Calculated properties

| formula | symmetry | functional | volume [Å³/atom] |
|---|---|---|---|
| trigonal ordered Ta$_{0.5}$Nb$_{0.5}$N | P3m1, #156 | PBEsol | 12.8 |
| rhombohedral AlAsGaSb | R3m, #160 | PBE | 27.0 |